DFT results

crystal, space group, method, lowest optical-branch frequency at the BZ center (negative for an imaginary mode) [cm-1], mean phonon thermal conductivity κ_ph at a temperature of 300 K [W m⁻¹ K⁻¹], Tr(κ_L)/3 at 300 K with zero isotopic mass variance [W m⁻¹ K⁻¹]
In5GaP6, C222, r2SCAN, 66.97, 40.21, 40.74